Computed values

HSE06 hybrid DFT run on Sn5O6 (P21/c), Tl substituting for Sn (site 1 of 3), 10% Tl finished: calculated widest gap near the Fermi level = 1.216 eV, calculated gap between filled and empty levels = 0.000 eV
r2SCAN meta-GGA run on magnesium heptaboride (C2/m), Cd on the B site (site 2 of 5), 1 in 56 finished: substitution energy = 6.69 eV